Computed values

[DD-RSH-CAM] cubic Sc2O3 (space group No. 206), Cu dopant on a Sc site (Cu_Sc), Wyckoff 8a site, 6-fold coordinated by O, mean neighbour distance 2.12 Å: distance from the Cu atom to its nearest neighbour, O (charge -2) = 2.08 Å, displacement of the Cu atom from the lattice site (charge -2) = 0.61 Å
[ωB97X-D3(BJ)] gaseous Bi(vinyl)2⁺, singlet, cation of: divinylbismuth: zero-point energy = 2.291 eV
[HSE06] wurtzite AlN (space group No. 186), O–O defect pair (O_N–O_N), lowest formation energy configuration for each q (remark: not checked against measurements): relaxation volume (charge -2, Fermi level at the valence band top) = 10.2 Å³, relaxation volume (charge -2, Fermi level at the conduction band bottom) = -3.8 Å³, slope of the formation energy with tensile biaxial strain in the (001) plane (charge -2, Fermi level at the valence band top) = -429 meV/%, slope of the formation energy with tensile strain under uniaxial stress along [100] (charge -2, Fermi level at the valence band top) = -152 meV/%
[r2SCAN+rVV10//rev-vdW-DF2] dissociation of adsorbed MoO2N into adsorbed MoON and O on Mo/N-terminated β-Mo2N(001) (remark: this method puts whole depositions too far uphill): reaction energy (each species adsorbed separately) = 0.83 eV
[optB88-vdW//r2SCAN+rVV10] amorphous HfO2 surface bearing 6.7 OH groups per nm², reaction O-H* + HfCp(NMe2)3 → O-Hf(C5H5)(NMe2)2* + HNMe2 (HfCp(NMe2)3 = (cyclopentadienyl)tris(dimethylamido)hafnium) at a full inhibitor layer of hexanethiol (bound by HexSH + OH* → C6H13S* + H2O; 4.2 per nm²), supercell area of 1.19 nm² (remark: not checked against measurements; from a constrained structure, not a true saddle; one patch of a glass that a learned potential made): transition-state energy (relative to the separated reactants) = 4.54 eV, activation barrier (from the adsorbed state) = 5.50 eV, shift of the transition-state energy by the inhibitor (inhibited less uninhibited surface, each at its best site) = 6.27 eV
[r2SCAN+rVV10] polar Pca2₁ HfO2 containing Lu on 6.25% of cation sites together with compensating O-site vacancies on 1.56% of O sites, (001) film, 0% biaxial strain, Hf30Lu2O63 SQS cell, single domain, axis 1 = long axis, axis 3 ∥ P (fluorite reference) (remark: not checked against measurements): elastic constant C11 = 394 GPa, elastic constant C22 = 402 GPa, elastic constant C33 = 398 GPa, elastic constant C23 = 132 GPa, elastic constant C13 = 120 GPa, elastic constant C12 = 155 GPa
[r2SCAN+rVV10] rock-salt MgO with 4 Ba for Mg in 16 formula units, one quasi-random cell, stress-free, space group P1, pseudocubic axes a ≤ b ≤ c (remark: not checked against measurements; the rock-salt cell is probably only metastable; the rock-salt cell is partly reconstructed): lattice constant a = 4.605 Å, lattice constant b = 4.724 Å, lattice constant c = 4.799 Å, volume per formula unit = 26.05 Å³, largest deviation of a cell angle from 90° = 2.5 degrees
[LAK ΔSCF on r2SCAN geometries] amorphous Ga-Zn mixed oxide with a molar Ga-to-Zn ratio of 1:5, O atom (neighbours Ga at 1.84 Å (which has 4 O), Zn at 1.84 Å (3 O), Zn at 1.90 Å (4 O); 3.41 Å from the defect) at an O vacancy holding one H (charge +1; as H on metal; the missing O was bonded to 4 Zn; nearest metals Zn at 1.7 Å, Zn at 2.1 Å, Zn at 2.8 Å, Zn at 3.2 Å and Zn at 3.6 Å) (remark: not checked against measurements; a learned potential made the glass; includes a lasting rearrangement of the glass; without the cell's charged background, about 0.2 eV higher per unit of positive charge): core-level O 1s binding-energy shift (relative to its element's mean in the defect-free film) = 0.71 eV